Calculated properties

Formula & Case & Theory & Remark & Result \\
\hline
amorphous indium gallium oxide (1:5 In:Ga) with one O replaced by F & site: O, original first shell: 3 Ga at 1.91/2.06/2.07 Å + 1 In at 2.33 Å & DD-PBE0 & a learned potential made the glass; not checked against measurements; one site in one model & charge-state transition level (1+/1-) under the CBM -0.21 eV \\
amorphous indium zinc oxide (1:2 In:Zn) with one O replaced by N & at an O position whose bonds measured 1.95 and 1.98 Å to Zn and 2.17 and 2.28 Å to In before the defect was created & DFT-r2SCAN & a learned potential made the glass; not checked against measurements, and a related check on crystals missed; a single hole may be bound too weakly; one site in one model; in a larger cell the conduction band may take its electrons & charge-state transition level (0/1-) under the CBM -0.21 eV; charge-state transition level (0/1-) referenced to the VBM 1.14 eV \\
Cl on O's site in amorphous In-Ga-Zn oxide (In:Ga:Zn = 3:2:1) & at an O site originally bonded to Ga at 1.88 Å, Ga at 1.89 Å, In at 2.25 Å, In at 2.29 Å & DFT-r2SCAN & a learned potential made the glass; not checked against measurements; one site in one model & charge-state transition level (1+/1-) under the CBM -0.41 eV \\
N on O's site in amorphous Ga-Zn oxide (Ga:Zn = 1:5) & at an O site originally bonded to Zn at 1.85 Å, Zn at 1.94 Å, Zn at 2.02 Å, Zn at 2.44 Å & DD-PBE0 & a learned potential made the glass; not checked against measurements, and a related check on crystals missed; a single hole may be bound too weakly; one site in one model; includes a lasting rearrangement of the glass & charge-state transition level (1+/0) under the CBM 1.35 eV; charge-state transition level (0/1-) under the CBM 1.32 eV; charge-state transition level (1+/0) referenced to the VBM 2.26 eV; charge-state transition level (0/1-) referenced to the VBM 2.30 eV \\
an O vacancy holding two H in amorphous InGaZnO4 of low density (5.24 g/cm³) & mean over sites & HSE06 (relaxed in HSE06) & a learned potential made the glass; not checked against measurements; the RPA puts such levels lower in energy & charge-state transition level (2+/0) under the CBM -0.31 eV; CTL (+2/0) depth from the CBM, including any downhill hop at each charge -0.17 eV \\
V_O in a-Ga2O3 & simulation cell of 180 atoms, sample ID 1 & HISS & a learned potential made the glass; not checked against measurements & depth of the thermodynamic transition level ε(+2/0) below the CBM, using the most stable site for each charge 0.54 eV \\
N on O's site in amorphous In-Zn oxide (In:Zn = 5:1) & at an O site originally bonded to Zn at 2.04 Å, In at 2.27 Å, In at 2.32 Å, In at 2.43 Å, In at 2.53 Å & HISS & a learned potential made the glass; not checked against measurements, and a related check on crystals missed; one site in one model & charge-state transition level (1+/1-) under the CBM 0.69 eV; charge-state transition level (1+/1-) referenced to the VBM 2.13 eV \\
H at an interstitial site in amorphous In-Ga-Zn oxide (In:Ga:Zn = 1:3:6 at. ratio) & mean over samples & DFT-r2SCAN & a learned potential made the glass; not checked against measurements; the RPA puts such levels lower in energy; some of its traps are shallow in r2SCAN, and may ionise in a larger cell & depth of the thermodynamic transition level ε(+1/-1) below the CBM, using the most stable site for each charge -0.57 eV \\
an O vacancy in amorphous In-Ga-Zn oxide (In:Ga:Zn = 10:1:1) & 177-atom sample no. 5 & DFT-HSE06 & a learned potential made the glass; not checked against measurements; the RPA puts such levels lower in energy & depth of the thermodynamic transition level ε(+2/0) below the CBM, using the most stable site for each charge -0.41 eV \\
an O vacancy holding two H in amorphous In-Ga-Zn oxide (In:Ga:Zn = 1:4:1) & mean over sites & HSE06 (relaxed in HSE06) & a learned potential made the glass; not checked against measurements; the RPA puts such levels lower in energy & charge-state transition level (2+/0) under the CBM -0.15 eV; CTL (+2/0) depth from the CBM, including any downhill hop at each charge -0.08 eV \\
O-site N dopant in amorphous InGaZnO (In/Ga/Zn = 5/1/3) & per-site values, averaged & DD-PBE0 & a learned potential made the glass; not checked against measurements, and a related check on crystals missed; a single hole may be bound too weakly & charge-state transition level (1+/0) under the CBM 0.85 eV; charge-state transition level (0/1-) under the CBM 0.86 eV; charge-state transition level (1+/0) referenced to the VBM 1.99 eV; charge-state transition level (0/1-) referenced to the VBM 1.98 eV \\
molecular O2 trapped interstitially in an amorphous In/Ga/Zn oxide, In:Ga:Zn = 1:2:1 & at a site beside a void where it rests at charge 0 as a triplet O2 molecule, with O bonded to In at 2.59 Å, and O bonded to In at 2.45 Å & DFT-HSE06 & a learned potential made the glass; not checked against measurements, and a related check on crystals missed; one site in one model & charge-state transition level (0/2-) under the CBM 0.94 eV \\
O at an interstitial site in amorphous In-Ga-Zn oxide (In:Ga:Zn = 2:1:2 at. ratio) & per-site values, averaged & DFT-r2SCAN & a learned potential made the glass; not checked against measurements, and a related check on crystals missed; the RPA puts such levels lower in energy & charge-state transition level (0/2-) under the CBM 0.60 eV \\
amorphous indium zinc oxide (1:5 In:Zn) with one O replaced by F & O site, originally CN = 4 with r(O–Zn) = 1.94, 1.94, 2.03, 2.14 Å & HSE06 (relaxed in HSE06) & a learned potential made the glass; not checked against measurements; one site in one model & charge-state transition level (1+/1-) under the CBM -0.77 eV \\
interstitial O2 molecule in a-GaZnO with Ga:Zn = 1:1 & site beside a cavity, triplet O2 when q = 0, metal-bonded through only one O, O–Zn bond length 2.39 Å & HISS & a learned potential made the glass; not checked against measurements, and a related check on crystals missed; one site in one model & charge-state transition level (0/2-) under the CBM 1.28 eV; charge-state transition level (0/1-) under the CBM 1.64 eV; charge-state transition level (1-/2-) under the CBM 0.93 eV \\
amorphous gallium zinc oxide (5:1 Ga:Zn) with one O replaced by N & Ga–O bond distances of 1.87, 1.93 and 1.95 Å at this oxygen site before the defect is introduced & DFT-r2SCAN & a learned potential made the glass; not checked against measurements, and a related check on crystals missed; the RPA puts such levels lower in energy; one site in one model & charge-state transition level (1+/1-) under the CBM 1.16 eV \\
O-site F dopant in amorphous InGaZnO (In/Ga/Zn = 1/3/2) & Ga–O bond distances of 1.85, 1.87 and 1.89 Å at this oxygen site before the defect is introduced & HSE06 (relaxed in HSE06) & a learned potential made the glass; not checked against measurements; one site in one model; the ion has left its site, so it's more like an interstitial near a neutral vacancy & charge-state transition level (1+/1-) under the CBM 0.05 eV \\
O-site N dopant in amorphous InGaZnO (In/Ga/Zn = 4/1/1) & In–O bond distances of 2.07, 2.10 and 2.23 Å at this oxygen site before the defect is introduced & DFT-HSE06 & a learned potential made the glass; not checked against measurements, and a related check on crystals missed; a single hole may be bound too weakly; one site in one model & charge-state transition level (1+/0) under the CBM -0.21 eV; charge-state transition level (0/1-) under the CBM 0.32 eV; charge-state transition level (1+/0) referenced to the VBM 2.36 eV; charge-state transition level (0/1-) referenced to the VBM 1.83 eV \\
oxygen interstitial defect in a-Ga-Zn-O, Ga/Zn = 2/1 & at a site where it rests at charge 0 as a peroxide ion, with O bonded to Ga at 1.89 Å, Ga at 2.00 Å, Zn at 2.45 Å, and O bonded to Zn at 1.97 Å, Ga at 2.07 Å & HISS & a learned potential made the glass; not checked against measurements, and a related check on crystals missed; a single hole may be bound too weakly; one site in one model & charge-state transition level (0/1-) under the CBM 1.17 eV; charge-state transition level (1-/2-) under the CBM 2.45 eV; charge-state transition level (0/1-) referenced to the VBM 3.07 eV; charge-state transition level (1-/2-) referenced to the VBM 1.79 eV \\
interstitial O2 molecule in a-GaZnO with Ga:Zn = 1:2 & site beside a cavity, triplet O2 when q = 0, metal-bonded through only one O, O–Zn bond length 2.48 Å & DD-PBE0 & a learned potential made the glass; not checked against measurements, and a related check on crystals missed; one site in one model; includes a lasting rearrangement of the glass & charge-state transition level (0/2-) under the CBM 1.22 eV; charge-state transition level (0/1-) under the CBM 1.23 eV; charge-state transition level (1-/2-) under the CBM 1.20 eV \\
F on O's site in amorphous In-Ga oxide (In:Ga = 1:1) & at an O site originally bonded to Ga at 2.02 Å, In at 2.09 Å, In at 2.17 Å, In at 2.33 Å & HISS & a learned potential made the glass; not checked against measurements; one site in one model; the ion has left its site, so it's more like an interstitial near a neutral vacancy & charge-state transition level (1+/1-) under the CBM 0.13 eV \\
amorphous indium gallium oxide (In:Ga = 2:1) with self-trapped holes forming a peroxide defect of charge +2 & on atoms within a few Å of an O site at the VBM, initial O–In bond lengths 2.06, 2.10 and 2.28 Å & DFT-r2SCAN & a learned potential made the glass; not checked against measurements, and a related check on crystals missed; one site in one model & charge-state transition level (2+/0) under the CBM 1.19 eV; charge-state transition level (2+/0) referenced to the VBM 0.18 eV \\
O at an interstitial site in amorphous In-Ga-Zn oxide (In:Ga:Zn = 3:1:1 at. ratio) & per-site values, averaged & DD-PBE0 & a learned potential made the glass; not checked against measurements, and a related check on crystals missed & charge-state transition level (0/2-) under the CBM 0.95 eV; charge-state transition level (0/2-) referenced to the VBM 2.05 eV \\
vacant O site in amorphous In–Ga–Zn oxide (In:Ga:Zn = 2:1:1) & simulation cell of 171 atoms, sample ID 1 & HSE06 (relaxed in HSE06) & a learned potential made the glass; not checked against measurements; the RPA puts such levels lower in energy; corrected for the glass's own relaxation & depth of the thermodynamic transition level ε(+2/0) below the CBM, using the most stable site for each charge -0.17 eV \\
O-site N dopant in amorphous InGaZnO (In/Ga/Zn = 5/1/6) & host O site with Zn/In/Zn/In neighbours originally at 2.02/2.14/2.24/2.36 Å & DFT-HSE06 & a learned potential made the glass; not checked against measurements, and a related check on crystals missed; a single hole may be bound too weakly; one site in one model & charge-state transition level (1+/0) under the CBM -0.03 eV; charge-state transition level (0/1-) under the CBM 0.52 eV; charge-state transition level (1+/0) referenced to the VBM 2.25 eV; charge-state transition level (0/1-) referenced to the VBM 1.71 eV \\
Cr_ad on free-standing ML h-BN & - & DFT-HSE06 & the electrons may not be bound; the conduction band edge is a weakly bound state; such values missed their lab check & charge-state transition level (0/1-) under the CBM -0.09 eV \\
H_O (one H on an O site) in amorphous In-Ga-Zn oxide with In:Ga:Zn = 1:1:4 & per-site values, averaged & DFT-HSE06 & a learned potential made the glass; not checked against measurements; the RPA puts such levels lower in energy; some of its traps are shallow in r2SCAN, and may ionise in a larger cell & charge-state transition level (1+/1-) under the CBM -0.69 eV; CTL (+1/-1) depth from the CBM, including any downhill hop at each charge -0.75 eV \\
hydrogen interstitial defect in a-In-Ga-O, In/Ga = 1/2 & simulation cell of 180 atoms, sample ID 8 & HSE06 (relaxed in HSE06) & a learned potential made the glass; not checked against measurements; the RPA puts such levels lower in energy & level depth EC − ε(+1/-1) with each charge at its own most stable site (charge -1 limited to the hydride form) -0.86 eV; depth of the thermodynamic transition level ε(+1/-1) below the CBM, using the most stable site for each charge -0.42 eV \\
oxygen interstitial defect in a-In-Zn-O, In/Zn = 1/1 & at a site where it rests at charge 0 as a peroxide ion, with O bonded to Zn at 1.99 Å, Zn at 2.16 Å, In at 2.21 Å, and O bonded to Zn at 2.12 Å, Zn at 2.19 Å, In at 2.30 Å & DD-PBE0 & a learned potential made the glass; not checked against measurements, and a related check on crystals missed; a single hole may be bound too weakly; one site in one model & charge-state transition level (0/1-) under the CBM 0.53 eV; charge-state transition level (1-/2-) under the CBM 1.14 eV; charge-state transition level (0/1-) referenced to the VBM 2.21 eV; charge-state transition level (1-/2-) referenced to the VBM 1.59 eV \\
O at an interstitial site in amorphous In-Ga-Zn oxide (In:Ga:Zn = 2:1:3 at. ratio) & at a site where it rests at charge 0 as a peroxide ion, with O bonded to Zn at 2.14 Å, In at 2.27 Å, In at 2.34 Å, and O bonded to Zn at 2.06 Å, Zn at 2.07 Å, Ga at 2.23 Å & HISS & a learned potential made the glass; not checked against measurements, and a related check on crystals missed; a single hole may be bound too weakly; one site in one model & charge-state transition level (0/1-) under the CBM -0.03 eV; charge-state transition level (0/1-) referenced to the VBM 3.16 eV \\
oxygen interstitial defect in a-In-Zn-O, In/Zn = 1/3 & at a site where it relaxes in charge state 0 to a peroxide ion, with O–Zn bonds of 1.98, 2.04 and 2.42 Å on one O and 1.98 and 2.04 Å on the other & DD-PBE0 & a learned potential made the glass; not checked against measurements, and a related check on crystals missed; a single hole may be bound too weakly; one site in one model & charge-state transition level (0/1-) under the CBM -0.12 eV; charge-state transition level (1-/2-) under the CBM 1.44 eV; charge-state transition level (0/1-) referenced to the VBM 2.90 eV; charge-state transition level (1-/2-) referenced to the VBM 1.34 eV \\
O-site N dopant in amorphous InGaZnO (In/Ga/Zn = 3/1/2) & O site coordinated by one Ga (1.88 Å), one Zn (1.98 Å) and two In (2.11, 2.27 Å) in the pristine host & DFT-r2SCAN & a learned potential made the glass; not checked against measurements, and a related check on crystals missed; the RPA puts such levels lower in energy; one site in one model; may include the glass's own relaxation & charge-state transition level (1+/1-) under the CBM 0.78 eV \\